DFT results

crystal; space group; theory; calculated energy gap [eV]
AgCu₄Nb; No. 216; hybrid DFT (HSE06); 0.00